Simulation summary

Calculations on the CHC(O)CC(C)O adsorbate on Mo(321) with rev-vdW-DF2 yield a d_min(C–Mo), adsorbate C to surface Mo of 2.11 Å, a d_min(O–Mo), adsorbate O to surface Mo of 2.13 Å, a r_max(C–C), adsorbate-internal bonds of 1.47 Å, a C–O bond length in the adsorbate of 1.40 Å and a C–H bond length in the adsorbate of 1.11 Å.